DFT results

crystal  symmetry  system  method  remark  isotropic ²⁹Si hyperfine coupling a [MHz]  axial ²⁹Si hyperfine coupling b (A∥ = a + 2b) [MHz]
Si-I  -  gallium–tin defect pair (Ga_Si–Sn_Si), charge 0, spin 1/2, about C3v symmetry, nucleus: Si with 4 Si at 2.35 to 2.36 Å, 5.97 Å from the atom with the most spin, mean of 3 alike  r²SCAN on HSE06 geometries  probably depends on the cell's size; the isotropic part lacks core polarization  -10.3  -4.10
3C-SiC  -  oxygen–vacancy defect pair (O_C–V_Si), 3C polytype, charge -1, spin 1/2, about Cs symmetry, nucleus: Si with 4 C at 1.88 to 1.89 Å, 4.63 Å from the atom with the most spin, mean of 2 alike  DD-PBE0 on HSE06 geometries  the isotropic part lacks core polarization  -5.28  -1.10
zinc-blende SiGe  F-43m  Cu on Si's site, an ordered alloy, charge -2, spin 1/2, about Cs symmetry, nucleus: Si with 4 Ge at 2.40 to 2.41 Å, 6.12 Å from the atom with the most spin, mean of 2 alike  HSE06 hybrid DFT  the isotropic part lacks core polarization  -7.76  -1.69
beta-Si3N4  -  substitutional germanium impurity at the silicon site (Ge_Si), charge -1, spin 1/2, about Cs symmetry, nucleus: Si with 4 N at 1.71 to 1.74 Å, 5.88 Å from the atom with the most spin, mean of 2 alike  DD-PBE0 on HSE06 geometries  this charge is never the stable one; the isotropic part lacks core polarization  -13.9  -0.72
α-quartz SiO2  P3221  N on O's site next to N on O's site, charge -1, spin 1/2, about C1 symmetry, nucleus: Si with 3 O at 1.63 Å and 1 N at 1.67 Å, 1.67 Å from the atom with the most spin  HSE06 hybrid DFT  HSE06, which gave the structure, may spread the hole too far; the isotropic part lacks core polarization  27.5  -1.63
sinoite (Si2N2O)  -  substitutional titanium impurity at the silicon site (Ti_Si), charge -1, spin 1/2, about C1 symmetry, nucleus: Si with 1 O at 1.63 Å and 3 N at 1.67 to 1.74 Å, 3.01 Å from the atom with the most spin  HSE06 hybrid DFT  the isotropic part lacks core polarization  -31.0  -1.51